First-principles data

We ran DFT-r2SCAN on the 24 Zn atoms in amorphous In-Ga-Zn oxide (In:Ga:Zn = 1:3:2) (defect-free, quenched sample 8) (remark: not checked against measurements; a learned potential made the glass) and found that its average initial-state chemical shift in Zn 1s binding energy for the 19 sites that are 4-fold coordinated by oxygen, referenced to the mean over all zinc sites is -0.05 eV and its average initial-state chemical shift in Zn 1s binding energy for the 3 sites that are 5-fold coordinated by oxygen, referenced to the mean over all zinc sites is -0.14 eV.